formula & symmetry & method & remark & formation energy [eV/atom] \\
\hline
Al$_2$C$_2$TaZr$_3$ & P$\bar{3}$m1 & PET-MAD-S 1.6 (machine-learned potential) & - & -0.71 \\
Bi3AsS2Te4 & R3m & PBEsol+D3(BJ) & doubtful: it includes the strain energy of another functional's geometry & -0.24 \\
C4H5N3Se5 & P-1 & vdW-DF-C09 & doubtful: it includes the strain energy of another functional's geometry & 0.17 \\
Cl$_3$Cs & R$\bar{3}$m & RPA@r²SCAN & doubtful: it includes the strain energy of another functional's geometry & -1.14 \\